Calculated properties

crystal, symmetry, theory, remark, net magnetic moment μ [μ_B/atom], experiment
BaYCo2O5, P4/mmm, PBE, -, 0.00, -
Zn₂MnCr₃O₈, P2/c, r2SCANh, -, 0.00, -
Hf₂Ti₃S₂, C2/c, r²SCAN, -, 0.00, -
lithium hexafluorogermanate, P321, r²SCAN, -, 0.00, -
GdNiSn, Pnma, r²SCAN, -, 0.00, -
CaRh₄As₃, P4/mmm, r²SCAN, -, 0.00, -
TlAgMg₂F₆, Fm3̄m, r²SCAN, -, 0.00, -
cubic Li3Bi, Fm-3m, r2SCAN+rVV10, -, 0.00, -
FeRhO₄, Cmmm, r2SCAN+U, -, 0.00, -
Rb₃AgO₂, C2/c, r²SCAN, -, 0.00, -
manganese chromate, P1̄, r2SCAN+U, the magnetic order is undecided, 0.83, "Mn0.5Cr0.5O2 (alloy, orthorhombically distorted rutile, CaCl2 type, Pnnm): saturation moment per atom 0.107 μB"
Rb2CuNiCl6, Cmmm, r2SCAN+rVV10, -, 0.00, -
lanthanum metaborate, P6₃, r²SCAN, -, 0.00, -
CrSbPo, Pca21, r2SCAN+rVV10, -, 1.00, -
Lu₂CoAl₂, Immm, PBE, -, 0.00, -
Ba₂PtOsN₂, P3̄m1, r2SCAN+rVV10, -, 0.00, -
Cs₂NbOBr₅, P4/nmm, r²SCAN, -, 0.00, -
SrBe₂P₂, P3̄m1, r²SCAN, -, 0.00, -
Li₃Y₂Sb₃, R3̄m, PBE, -, 0.00, -
LiLuI₄, P2/c, r2SCAN+rVV10, -, 0.00, -
CsRbMoO₄, Pnma, HSE06, -, 0.00, -
RbSnBi, Pnma, PBE, -, 0.00, -
TiTa₂Os₂, R3̄m, PBE, -, 0.00, -
YbUTa₃Ge₄, P2₁, r²SCAN, -, 0.00, -